Li₂HfP₂ (lithium hafnium phosphide) (space group P3̄m1, trigonal) by PBEsol -> elastic constant C33 114.4 GPa, elastic constant C44 55.10 GPa, Poisson's ratio (Hill average) 0.204, longitudinal speed of sound in a polycrystal 5.196 km/s, transverse speed of sound in a polycrystal 3.167 km/s, elastic Debye temperature 410.9 K
intermetallic NbRuIrMo (space group Pmmm, orthorhombic) by PBEsol -> formation energy -0.2 eV per atom
CaAl₂S₄ (calcium thioaluminate) (space group R3̄m, rhombohedral), +4.5% shear strain between [1-100] and [0001] by rVV10 -> energy relative to the unstrained cell 2.125 meV/atom, shear stress 0.691 GPa
PtCu2Al (space group P4/mmm) by r2SCAN+SOC (remark: doubtful: it includes the strain energy of another functional's geometry) -> formation energy -0.5 eV per atom
LuAlO3 (space group Imma) by PBEsol -> elastic Debye temperature 536.1 K
intermetallic TaMoCuPt (space group Pmmm, orthorhombic) by r2SCAN+SOC -> formation energy -0.2 eV per atom
intermetallic V₂Mn₃Al (space group Cmmm, orthorhombic), +0.8% uniaxial strain along [100] by r2SCAN (remark: doubtful) -> density of states within about 0.2 eV of the Fermi level 0.335 states/eV per atom, spin polarisation near the Fermi level 54.26 %, largest spin moment on one atom 3.163 μB, energy relative to the unstrained cell 0.582 meV/atom, uniaxial stress, positive in tension 1.742 GPa
Cd₂MgZn₃O₆ (cadmium magnesium zinc oxide) (space group P1, triclinic) by MACE-MPA-0 (machine-learned potential) -> formation energy -1.6 eV per atom
Sc₂ZrN₃ (scandium zirconium nitride) (space group Immm, orthorhombic), -1.5% uniaxial strain along [010] by LDA -> volume 11 Å³ per atom
Hf₂Ta₃MoC₆ (hafnium tantalum molybdenum carbide) (space group P3̄m1, trigonal) by HSE06 -> computed band gap 0.0 eV
Lu₃InN (lutetium indium nitride) (space group Pm3̄m, cubic), on the lattice of Sc3InN by BEEF-vdW -> computed band gap 0.0 eV
A-type gadolinium sesquioxide, +2.25% shear strain between [1-100] and [0001] by HSE06 -> net magnetic moment 2.8 μB per atom
Mg₂CdHgZnS₅ (space group Cm, monoclinic) by r2SCAN -> highest zone-centre vibration of the computed cell 357.2 cm⁻¹, energy of mixing from Mg2Hg2ZnS5 and Mg2Cd2ZnS5 in the Cm structure 0.332 meV/atom
Zr₂Ni₂GaSb (zirconium nickel gallium antimonide) (space group I4̄2d, tetragonal) by r2SCAN -> formation energy -0.8 eV per atom
Ga₂Al₃As₅ (gallium aluminum arsenide) (space group Cm, monoclinic), -1.6% uniaxial strain along [100] by HSE06 -> computed band gap 1.9 eV
Ca2MgTe2S (space group Immm) by LDA (remark: doubtful: the cell and its end members may not have kept one structure) -> energy of mixing from Ca2MgS3 and Ca2MgTe3 in the Immm structure 45.82 meV/atom
RbLiZnF6 (space group P312), on the lattice of RbLiHgF6 by HSE03 -> lowest optical phonon at the zone centre (negative if imaginary) -286.4 cm⁻¹
SrAs₂SeS₃ (space group P1, triclinic) by evGW0@r2SCAN -> computed band gap 2.6 eV
Cu₃Si (tricopper silicide) (space group I4/mmm, tetragonal) by HSE12 -> volume 12 Å³ per atom
MgHgGe₂As₃P (space group P1, triclinic) by PET-OMAD-S+D3(BJ) (machine-learned potential) -> lowest optical phonon at the zone centre (negative if imaginary) 32.10 cm⁻¹
intermetallic Fe₃PbSn₂ (space group P6/mmm, hexagonal) by WC (remark: not the ground state) -> volume 18 Å³ per atom
Pb5Ge2Si3 (space group R3m), on the lattice of Sn5Ge2Si3 by HSE06 (remark: doubtful) -> density of states within about 0.2 eV of the Fermi level 0.226 states/eV per atom
intermetallic Ag₃Sc₂Au₂Zn (space group P4̄m2, tetragonal) by PBEsol -> computed band gap 0.0 eV
CdAlSbSe (space group R3m, rhombohedral) by PBEsol on HSE06 bands + spin-orbit coupling -> hole mobility at 300 K (in the basal plane) 375.6 cm²/(V s), hole mobility at 300 K (along c) 62.03 cm²/(V s), hole mobility at 300 K (in the strained plane, on average) 375.6 cm²/(V s), hole mobility at 300 K (normal to the strained plane) 62.03 cm²/(V s)
Mg₅SSe₄ (space group Immm, orthorhombic) by PET-OMat-S (machine-learned potential) -> shear modulus (Hill average) 42.14 GPa, Young's modulus (Hill average) 103.5 GPa, Poisson's ratio (Hill average) 0.228, longitudinal speed of sound in a polycrystal 5.575 km/s, transverse speed of sound in a polycrystal 3.311 km/s, elastic Debye temperature 400.3 K
Bi2AsSe2 (space group C2/m) by TM -> volume 27 Å³ per atom
AgPbBr₃ (silver lead bromide) (space group Pm, monoclinic), +1.2% biaxial strain in the (001) plane by r2SCAN -> energy relative to the unstrained cell 0.950 meV/atom, mean in-plane stress, positive in tension 0.342 GPa
Ga₂Al₂As₃Sb (space group C2, monoclinic) by r2SCAN -> lowest optical phonon at the zone centre (negative if imaginary) 82.05 cm⁻¹
Y3AlN (space group Pm-3m), +1.6% biaxial strain in the (111) plane, other dimensions held by r2SCAN -> resistivity times mean free path, ρλ (along c) 22.43 10⁻¹⁶ Ω m², energy relative to the unstrained cell 7.824 meV/atom, mean in-plane stress, positive in tension 3.469 GPa
alpha-VIr by PBEsol+DMFT -> largest lasting moment of a d shell in the paramagnet 0.280 μB, largest instantaneous moment of a d shell 1.841 μB, mass enhancement of the quasiparticles 1.331
intermetallic Zr₂VRe (space group R3̄m, rhombohedral) by r2SCAN -> bulk modulus 155 GPa
NaAlSnTe2Se2 (space group C2) by MS1 -> energy of mixing from NaAlSnSe4 and NaAlSnTe4 in the I-4 structure 0.778 meV/atom